Computed values

We ran r2SCAN+rVV10 on a (101)-oriented surface of tetragonal copper iron gallium telluride (CuFe2GaTe4) in I-42m (remark: may be polar) and found that its specific surface energy is 0.60 J/m^2.
We ran derived from diffusion Monte Carlo on cohesion (with LDA's fixed nodes) and from the RPA on formation and cohesion (on r2SCAN's orbitals) on trigonal barium magnesium nitride (BaMg2N2) in P-3m1 and found that its cohesive energy missed by the RPA is 0.10 eV/atom.
When monoclinic In2MgTe2Se2 in C2 is calculated with r2SCAN, the net spin moment is 0.00 μ_B/atom.
When pseudobrookite-type TiGa2O5 is calculated with evGW0, the calculated bandgap energy is 5.72 eV.
We ran r2SCAN on rhombohedral B13C2 and found that its volume is 7.4 Å³ per atom.
We ran r2SCAN on the (001) surface of stannite Cu2ZnSiTe4 in I-42m (remark: may be polar) and found that its specific surface energy is 0.91 J/m^2.
When Zr3NbC4 in R-3m is calculated with r2SCAN, the shear modulus μ is 187 GPa and the Young's modulus is 450 GPa.
We ran r2SCAN on a (2-1-16)-oriented surface of rhombohedral ScCrB2O6 in R-3 and found that its specific surface energy is 1.34 J/m^2.